Crystal	Symmetry	Case	Method	Result
Cr2MnSe4	C2/m	same cell size and shape as MnCr2S4	GGA-PBEsol	mean nearest-neighbor separation 2.388 Å; average first-shell bond length around the Se site 2.444 Å
Ge	-	two-dimensional (2D) nanosheet	GGA-PBE	mean nearest-neighbor separation 2.365 Å; thickness between the outermost atoms 0.000 Å; lattice constant a 4.097 Å; avg. NN distance at the Ge site (3 neighbors) 2.365 Å
Sr2HfTiO6	Amm2	+1.5% biaxial strain in the (001) plane, other dimensions held	r²SCAN	mean nearest-neighbor separation 2.099 Å; minimum first-shell distance around O 1.871 Å; distance from O to its farthest first-shell neighbor 2.098 Å
Pb6Se7Sn	I4/mmm	[001] axis strained by +2%, remaining dimensions unchanged	GGA-PBE	mean nearest-neighbor separation 3.097 Å; minimum first-shell distance around Se 3.090 Å; distance from Se to its farthest first-shell neighbor 3.218 Å
HfO8SiZr2	I-4	strained +3% in shear between [001] and [100]	GGA-PBE	mean nearest-neighbor separation 1.892 Å; minimum first-shell distance around Hf 2.017 Å; distance from Hf to its farthest first-shell neighbor 2.039 Å
LiRuCd2	Fm-3m	on the lattice of LiRuIn2	GGA-PBE	mean nearest-neighbor separation 2.824 Å; avg. NN distance at the Cd site (8 neighbors) 2.824 Å
CSi7	Amm2	(100) biaxial strain, ε∥ = +2.4%, ε⊥ = 0	r²SCAN	mean nearest-neighbor separation 2.178 Å; minimum first-shell distance around C 2.039 Å; distance from C to its farthest first-shell neighbor 2.156 Å
C2Ir2Zn	I4/mmm	same cell size and shape as Ir2ZnB2	GGA-PBE	mean nearest-neighbor separation 2.172 Å; avg. NN distance at the C site (8 neighbors) 2.065 Å
NiO4Pt	-	two-dimensional (2D) nanosheet, ε_biax = +2% in plane	GGA-PBEsol	mean nearest-neighbor separation 1.924 Å; thickness between the outermost atoms 1.840 Å; minimum first-shell distance around O 1.895 Å; distance from O to its farthest first-shell neighbor 2.016 Å
O2Sn	-	two-dimensional (2D) nanosheet	GGA-PBEsol	mean nearest-neighbor separation 2.101 Å; thickness between the outermost atoms 2.014 Å; lattice constant a 3.193 Å; avg. NN distance at the Sn site (6 neighbors) 2.101 Å
Co2Ni2PtSi3	Pm	same cell size and shape as Co2Ni2GeSi3	GGA-PBE	mean nearest-neighbor separation 2.295 Å; avg. NN distance at the Pt site (8 neighbors) 2.490 Å
ordered W0.25Mo0.75N	C2/m	(100) biaxial strain, ε∥ = +2.4%, ε⊥ = 0	r²SCAN	mean nearest-neighbor separation 2.183 Å; minimum first-shell distance around Mo 2.163 Å; distance from Mo to its farthest first-shell neighbor 2.273 Å
NbTe4W	-	two-dimensional (2D) nanosheet	GGA-PBEsol	mean nearest-neighbor separation 2.724 Å; thickness between the outermost atoms 3.830 Å; lattice constant a 3.526 Å; unit-cell parameter b 6.113 Å; avg. NN distance at the Te site (3 neighbors) 2.748 Å
Ga3B2NP4	R3m	+4.5% shear strain between [0001] and [11-20]	r²SCAN	mean nearest-neighbor separation 1.995 Å; minimum first-shell distance around Ga 2.075 Å; distance from Ga to its farthest first-shell neighbor 2.327 Å
TiMo3N2	Imm2	+0.75% shear strain between [010] and [100]	GGA-PBEsol	mean nearest-neighbor separation 2.065 Å; minimum first-shell distance around Mo 2.069 Å; distance from Mo to its farthest first-shell neighbor 2.116 Å
PtAl3	R-3m	on the lattice of NiAl3	GGA-PBEsol	mean nearest-neighbor separation 2.600 Å; avg. NN distance at the Pt site (6 neighbors) 2.568 Å